Computed values

r2SCAN-D4//ωB97X-D3(BJ) run on the gas-phase dissociative ionization e⁻ + SnF2(OH)2 → SnF(OH)2 + F⁺ + 2 e⁻ (remark: not checked against measurements) finished: thermochemical threshold energy at 0 K = 22.13 eV
B2GP-PLYP-D3(BJ)//ωB97X-D3(BJ) run on gas-phase dissociative electron attachment e⁻ + AlMe(acac) → Al(acac) + CH3⁻, acac: acetylacetonato (remark: not checked against measurements) finished: thermochemical threshold energy at 0 K = 1.94 eV